Computed values

[DFT (LDA)] Be2Ge2PBi2As [P1] (remark: doubtful: it includes the strain energy of another functional's geometry): energy relative to the composition-weighted average of Be₂Ge₂PAs₃ and Be₂Ge₂PBi₃ in their C2 forms = 7.738 meV atom⁻¹